Simulation summary

- amorphous InGaZnO4 of low density (4.75 g/cm³), O vacancy holding one H (charge 0; as H on metal; the missing O was bonded to 3 In; nearest metals In at 2.2 Å, In at 2.3 Å, In at 2.4 Å, Zn at 3.2 Å and In at 3.7 Å): DFT-HSE06 (remark: not checked against measurements; a learned potential made the glass; it may ionize in a larger cell) energy relative to the average of the states with one more and one fewer electron (positive means this form is never stable) 1.34 eV